At the r²SCAN+rVV10 level, a free-standing (211) film of 5 cation layers cut from antipolar orthorhombic (Pbca) Hf0.5Zr0.5O2 (indexed on a 10.0 × 5.2 × 5.1 Å cell, Hf and Zr in alternate planes, with 4 × (O replaced by NH) on each face per 90 Å² cell) (remark: not checked against measurements) shows a surface energy (mean of both faces, relative to the crystal and free NH3 and H2O at 0 K) of 2.3 J/m², an energy relative to the bulk monoclinic (P21/c) phase and free NH3 and H2O at 0 K of 671.1 meV per cation, an energy of the crystal that it was cut from relative to the bulk monoclinic (P21/c) phase of 21.6 meV per cation and an energy change from the bare film (per O replaced by NH, taking up NH3 and giving off H2O, negative if favorable) of 1.054 eV.
According to PBEsol on r²SCAN+rVV10 geometries, a free-standing ZrO2 slab (parent phase: monoclinic P21/c, orientation: (111), cation layers: 5) (3 HCl(ads) per side per cell, cell area 49 Å²) (remark: not checked against measurements) has a surface energy (mean of both faces, relative to the crystal and free HCl at 0 K) of 0.0 J/m² and an energy relative to the bulk monoclinic (P21/c) phase and free HCl at 0 K of -11.9 meV per cation.